| Formula | Case | Method | Remark | Nearest-neighbor Mn-Mn distance (shortest) [Å] | d_min(Mn-Cu) [Å] | q_Bader(Mn solute) [e] | Increase in normal expansion over the pure, solute-free grain boundary [Å] | μ(Mn solute) [Bohr magnetons] |
|---|---|---|---|---|---|---|---|---|
| Mn at the Σ27 (115)[1-10] symmetric tilt grain boundary in fcc Cu | taking the place of copper atoms, 3.01 solute atoms per square nanometre | r²SCAN | may depend on the cell's size | 2.53 | 2.61 | 0.57 | 0.06 | 3.95 |